Computed values

Q: What does DFT (LDA) give for a film, in (001) orientation, of GaAl2 (about 9 Å thick ({111} on the underlying cubic axes), with Sn for the outermost Al)?
A: The calculated band-gap energy is 0.00 eV.

Q: What does WC give for a (010)-oriented Cd3ZnSSe3 surface (Cm) (6.2 Å film)?
A: The calculated band-gap energy is 2.12 eV.

Task: estimate the DFT-HSE06 result for Sn2PbGe3Si4 (Pm) (remark: doubtful: the step to a band edge, which was taken from another method's bands, may not hold here).
Answer: calculated band-gap energy 0.00 eV

Q: What does LDA (VWN) give for 3R-indium monoselenide (remark: doubtful: the gap is so narrow that the bands may be crossed or inverted)?
A: The calculated band-gap energy is 0.10 eV.
Experimentally, it has a band gap of 1.25 eV (γ, single crystal, 298 K, PL peak energy, exfoliated multilayer flake about 20 nm thick, photoluminescence).